a-InGaZnO4, O atom (bonded to 2 Ga and 1 Zn; to 1 In, 2 Ga and 1 Zn without the defect; 3.22 Å from the defect) at interstitial H (charge +1; as a hydroxyl; nearest metals In at 2.6 Å, In at 2.7 Å, Ga at 3.0 Å, Ga at 3.0 Å and Zn at 3.4 Å) | r²SCAN (remark: such values missed their lab check; a learned potential made the glass) | quadrupole coupling C_Q of ¹⁷O: 3.75 MHz | field-gradient asymmetry η: 0.58